Computed values

[transition-state theory on optB88-vdW//r2SCAN+rVV10] a-SiO2 with a surface OH coverage of 4.1 per nm², reaction [C4H9O3P]H* + Hf(NEtMe)4 → [C4H9O3P]Hf(NEtMe)3* + HNEtMe (Hf(NEtMe)4 = tetrakis(ethylmethylamido)hafnium) at a full inhibitor layer of butylphosphonic acid (bound by BuPO3H2 + OH* → PC4H10O3* + H2O; 3.4 per nm²), lateral cell area 1.45 nm², under 10 Pa of gas (remark: not checked against measurements; a chelated product may be lower; one patch of a glass that a learned potential made; the slab has a lower form; with estimated vibrations): log10 of the desorption rate constant of the gaseous product in s⁻¹ at 250 °C = 12.8
[transition-state theory on HSE06-D3(BJ)//r2SCAN+rVV10] amorphous Si3N4 with 4.3 NH2 and 4.3 NH per nm², reaction [CHO2]* + Mo(CO)6 → [CHO2]Mo(CO)5* + CO at a full inhibitor layer of HCOOH (bound by HCOOH + NH2* → CHO2* + NH3; 4.3 per nm²), 1.16 nm² cell, gas at 10 Pa (remark: not checked against measurements; its edge-sharing tetrahedra may be unusually reactive; one patch of a glass that a learned potential made; the separated products may be too high; the slab has a lower form; with estimated vibrations): log10 of the desorption rate constant of the gaseous product in s⁻¹ at 250 °C = 12.9
[transition-state theory on r2SCAN+rVV10] clean W(110), reaction C2H3O2* + NH3 → AcOH + NH2* at a full inhibitor layer of acetic acid (bound by AcOH → C2H3O2* + ½ H2; 7.4 per nm²), lateral cell area 1.48 nm², under 10 Pa of gas (remark: this method missed its lab check on layers' densities and losses): log10 of the desorption rate constant of the gaseous product in s⁻¹ at 250 °C = 11.5, log10 of the reactive sticking coefficient at 250 °C = -17.6
[transition-state theory on r2SCAN+rVV10] a-HfO2 with a surface OH coverage of 6.7 per nm², reaction O-H* + MoO2Cl2 → O-MoO2Cl* + HCl at a full inhibitor layer of (dimethylamino)trimethylsilane (bound by SiMe3(NMe2) + H* → SiC3H9* + C2H7N; 2.5 per nm²), less one molecule per cell,, lateral cell area 1.19 nm², under 10 Pa of gas (remark: not checked against measurements; one patch of a glass that a learned potential made; with estimated vibrations): log10 of the desorption rate constant of the gaseous product in s⁻¹ at 400 °C = 13.1, log10 of the reactive sticking coefficient at 400 °C = -0.1
[transition-state theory on optB88-vdW//r2SCAN+rVV10] a-TiO2 with a surface OH coverage of 4.1 per nm², reaction Ru(chd)(CO)3 → Ru(chd)(CO)2* + CO (Ru(chd)(CO)3 = tricarbonyl(1,3-cyclohexadiene)ruthenium), lateral cell area 1.46 nm², under 10 Pa of gas (remark: not checked against measurements; one patch of a glass that a learned potential made): log10 of the desorption rate constant of the gaseous product in s⁻¹ at 250 °C = 13.0
[transition-state theory on r2SCAN+rVV10] a-Al2O3 with a surface OH coverage of 7.2 per nm², reaction C3H9OSi* + H* → C3H10OSi at a full inhibitor layer of chlorotrimethylsilane (bound by SiMe3Cl + H* → SiC3H9* + HCl; 2.7 per nm²), 1.11 nm² periodic slab model (remark: this method missed its lab check on layers' densities and losses; one patch of a glass that a learned potential made; the slab has a lower form): log10 of the desorption rate constant of the gaseous product in s⁻¹ at 250 °C = 9.6